Computed values

Within r²SCAN, scandium iridium ruthenium arsenide (Sc2IrRu3As4) (C222) (remark: doubtful: the cell and its end members may not have kept one structure) is found to have an energy of mixing from ScRu2As2 and ScIr2As2 in the I4/mmm structure of -15.07 meV/atom.

Within HSE, ScIrRuAs2 (F222) (remark: doubtful: it includes the strain energy of another functional's geometry) is found to have an energy of mixing from ScRu2As2 and ScIr2As2 in the I4/mmm structure of -29.68 meV/atom.